Simulation summary

monoclinic FeAg2K3Cl9 [C2/m] by r2SCAN+U+rVV10 -> heat of formation -1.4 eV per atom
hexagonal Pd3YGe2 [P6_3/mmc] by r2SCAN -> heat of formation -0.7 eV per atom
monoclinic Co2AgRbCl6 [C2/c] by r2SCAN+U+rVV10 -> heat of formation -1.2 eV per atom
monoclinic GdBrCl2 [C2/m] by r2SCAN+rVV10 -> heat of formation -2.4 eV per atom
tetragonal Zn2ScSi [P4/mmm] by r2SCAN -> heat of formation -0.4 eV per atom
tetragonal AlZn2Hf [P4/mmm] by r2SCAN -> heat of formation -0.4 eV per atom
monoclinic Cu2CaCs2Cl6 [C2/m] by r2SCAN+rVV10 -> heat of formation -1.9 eV per atom
triclinic PuCsGeS4 [P-1] by r2SCAN+rVV10 -> heat of formation -1.4 eV per atom
BaNi3As3 [Pm-3n] by r2SCAN -> heat of formation -0.6 eV per atom
ErPdPb [P-62m] by r2SCAN -> heat of formation -0.8 eV per atom
monoclinic Au4Ag3Pt2 [C2/m] by r2SCAN -> heat of formation 0.0 eV per atom
orthorhombic BiPd5 [Cmme] by r2SCAN -> heat of formation -0.2 eV per atom
Ni3IrB2 [C2/m] by r2SCAN -> heat of formation -0.2 eV per atom
CdRu2O6 [P-31m] by r2SCAN -> heat of formation -1.1 eV per atom
NiPd2S2 [Ibam] by r2SCAN -> heat of formation -0.3 eV per atom
Y2Ga [Pnma] by r2SCAN -> heat of formation -0.5 eV per atom
monoclinic YCe2Na3S6 [C2/m] by r2SCAN -> heat of formation -2.1 eV per atom
PmTb3N4 [P2/c] by r2SCAN -> heat of formation -1.9 eV per atom
Sr4CaAu5 [P4/mmm] by r2SCAN -> heat of formation -0.8 eV per atom
LaNi8P5 [Pmmn] by r2SCAN -> heat of formation -0.7 eV per atom
monoclinic C13H11NOS [P2_1] by r2SCAN+rVV10 -> heat of formation -0.1 eV per atom
monoclinic MnCuCsSe3 [P2_1/m] by r2SCAN+rVV10 -> heat of formation -0.8 eV per atom
orthorhombic RhCa3P2 [Pnma] by r2SCAN -> heat of formation -1.1 eV per atom
tetragonal Zn4CuRh3 [I4/mmm] by r2SCAN -> heat of formation -0.4 eV per atom
tetragonal Ga4Au3NiLa2 [P-4m2] by r2SCAN -> heat of formation -0.7 eV per atom
tetragonal Co4MgSc5 [P4/mmm] by r2SCAN -> heat of formation -0.3 eV per atom
DyRh3C [Pm-3m] by r2SCAN -> heat of formation -0.6 eV per atom
orthorhombic ZnIrZr [Cmcm] by r2SCAN -> heat of formation -0.8 eV per atom
tetragonal NdPrS2F2 [P4mm] by r2SCAN -> heat of formation -3.4 eV per atom
tetragonal AgPt2B2 [I4/mmm] by r2SCAN -> heat of formation -0.1 eV per atom
eta-carbide-type Pt2Zr4O by r2SCAN -> heat of formation -1.5 eV per atom
tetragonal NbLaAsO [P4/nmm] by r2SCAN -> heat of formation -2.1 eV per atom